First-principles data

WSe2, recoiling Se atom, 2H polytype, bonded to 3 W, 150-atom cell at 0 K, at r2SCAN+rVV10's lattice, kicked along [-1 0.04 0.96 0.42], 4° from pointing at a bonded neighbour, on a line that passes 0.2 Å from the W atom 2.5 Å ahead, one trajectory after a recoil of 35.7 eV | r2SCAN molecular dynamics | number of vacant Se sites left 0.00 | number of vacant W sites left 1 | number of atoms left out of place (interstitial, shifted or on another element's site) 2 | number of atoms that took a like atom's site 0.00 | final distance of the struck atom from its site 0.1 Å